Calculated properties

formula; symmetry; case; theory; remark; result
Mn3GaVSe8; R3m; +0.5% isotropic strain within the (0001) plane; PBEsol+DMFT; -; "highest long-lived on-site d-electron moment in the paramagnetic (PM) phase 2.429 Bohr magnetons; maximum equal-time d-shell moment 2.856 Bohr magnetons"
A15 Nb3Au; -; -; PBEsol+DMFT; -; "highest long-lived on-site d-electron moment in the paramagnetic (PM) phase 0.215 Bohr magnetons; maximum equal-time d-shell moment 1.758 Bohr magnetons; quasiparticle mass enhancement 1.165"
TaCo6Cu; P4/mmm; +3% uniaxial strain along [001]; PBEsol+DMFT; -; "highest long-lived on-site d-electron moment in the paramagnetic (PM) phase 0.872 Bohr magnetons; maximum equal-time d-shell moment 1.621 Bohr magnetons; quasiparticle mass enhancement 2.062"
Sr2Cu2O5; Pbam; [100] axis strained uniaxially by +1.2%; PBEsol+DMFT; -; "highest long-lived on-site d-electron moment in the paramagnetic (PM) phase 0.045 Bohr magnetons; maximum equal-time d-shell moment 0.861 Bohr magnetons; quasiparticle mass enhancement 1.158"
LiZrCoSi; P4/nmm; -; PBEsol+DMFT; -; "highest long-lived on-site d-electron moment in the paramagnetic (PM) phase 0.420 Bohr magnetons; maximum equal-time d-shell moment 1.425 Bohr magnetons; quasiparticle mass enhancement 1.757"
TaTiVSnS8; P2/m; -; PBEsol+DMFT; -; "highest long-lived on-site d-electron moment in the paramagnetic (PM) phase 1.748 Bohr magnetons; maximum equal-time d-shell moment 2.291 Bohr magnetons; quasiparticle mass enhancement 3.141"
VAu4; C2/m; -0.8% biaxial strain in the (001) plane; PBEsol+DMFT; -; "highest long-lived on-site d-electron moment in the paramagnetic (PM) phase 2.594 Bohr magnetons; maximum equal-time d-shell moment 2.977 Bohr magnetons"
Hf3V2C3N2; I4/mmm; -; PBEsol+DMFT; -; "highest long-lived on-site d-electron moment in the paramagnetic (PM) phase 0.286 Bohr magnetons; maximum equal-time d-shell moment 1.795 Bohr magnetons; quasiparticle mass enhancement 1.251"
corundum-type V2O3; R-3c; +0.5% biaxial strain in the (11-20) plane; PBEsol+DMFT; -; "highest long-lived on-site d-electron moment in the paramagnetic (PM) phase 1.622 Bohr magnetons; maximum equal-time d-shell moment 2.061 Bohr magnetons; quasiparticle mass enhancement 4.862"
Mn2Fe5Co; P4mm; -; PBEsol+DMFT; -; "highest long-lived on-site d-electron moment in the paramagnetic (PM) phase 2.495 Bohr magnetons; maximum equal-time d-shell moment 2.978 Bohr magnetons"
MnNi5Cu2; I4/mmm; -; PBEsol+DMFT; -; "highest long-lived on-site d-electron moment in the paramagnetic (PM) phase 3.292 Bohr magnetons; maximum equal-time d-shell moment 3.505 Bohr magnetons"
CoSnO3; R-3; -2% uniaxial strain along [0001]; PBEsol+DMFT; -; "highest long-lived on-site d-electron moment in the paramagnetic (PM) phase 2.885 Bohr magnetons; maximum equal-time d-shell moment 2.907 Bohr magnetons"
BiIn2FeO6; R3; -; PBEsol+DMFT; not the ground state; "highest long-lived on-site d-electron moment in the paramagnetic (PM) phase 4.742 Bohr magnetons; maximum equal-time d-shell moment 4.766 Bohr magnetons"
Fe2PdMn6; C2/m; -0.8% isotropic strain within the (001) plane; PBEsol+DMFT; not the ground state; "highest long-lived on-site d-electron moment in the paramagnetic (PM) phase 1.683 Bohr magnetons; maximum equal-time d-shell moment 2.593 Bohr magnetons; quasiparticle mass enhancement 2.469"
MnNi5; Imm2; -; PBEsol+DMFT; not the ground state; "highest long-lived on-site d-electron moment in the paramagnetic (PM) phase 3.346 Bohr magnetons; maximum equal-time d-shell moment 3.549 Bohr magnetons"
Hf4Zr2FeAs2; Amm2; [010] axis strained uniaxially by -2%; PBEsol+DMFT; -; "highest long-lived on-site d-electron moment in the paramagnetic (PM) phase 0.314 Bohr magnetons; maximum equal-time d-shell moment 1.769 Bohr magnetons; quasiparticle mass enhancement 1.095"
K2BaMnV2O8; P-3m1; +2% biaxial strain in the (11-20) plane; PBEsol+DMFT; -; "highest long-lived on-site d-electron moment in the paramagnetic (PM) phase 4.784 Bohr magnetons; maximum equal-time d-shell moment 4.807 Bohr magnetons"
TaNb2WC4; R-3m; R-3m configuration, 40% heteroatomic pairs; PBEsol+DMFT; -; "highest long-lived on-site d-electron moment in the paramagnetic (PM) phase 0.044 Bohr magnetons; maximum equal-time d-shell moment 1.655 Bohr magnetons; quasiparticle mass enhancement 1.032"
CrWMn2Rh12; I4/mmm; -; PBEsol+DMFT; -; "highest long-lived on-site d-electron moment in the paramagnetic (PM) phase 3.675 Bohr magnetons; maximum equal-time d-shell moment 3.836 Bohr magnetons"
D019 trititanium aluminide; -; sheared by +5.4% between the [1-100] and [0001] axes; PBEsol+DMFT; -; "highest long-lived on-site d-electron moment in the paramagnetic (PM) phase 0.165 Bohr magnetons; maximum equal-time d-shell moment 1.673 Bohr magnetons; quasiparticle mass enhancement 1.229"
Fe2Zn3Ge; P6_3/mmc; -; PBEsol+DMFT; -; "highest long-lived on-site d-electron moment in the paramagnetic (PM) phase 2.018 Bohr magnetons; maximum equal-time d-shell moment 2.402 Bohr magnetons"
niobium disulfide; Fmm2; -; PBEsol+DMFT; -; "highest long-lived on-site d-electron moment in the paramagnetic (PM) phase 0.239 Bohr magnetons; maximum equal-time d-shell moment 1.691 Bohr magnetons; quasiparticle mass enhancement 1.166"
CsCuF3; P4/mbm; -; PBEsol+DMFT; -; "highest long-lived on-site d-electron moment in the paramagnetic (PM) phase 0.965 Bohr magnetons; maximum equal-time d-shell moment 0.987 Bohr magnetons"
Co3N; P6322; -1.5% biaxial strain in the (11-20) plane; PBEsol+DMFT; -; "highest long-lived on-site d-electron moment in the paramagnetic (PM) phase 0.485 Bohr magnetons; maximum equal-time d-shell moment 1.545 Bohr magnetons; quasiparticle mass enhancement 1.981"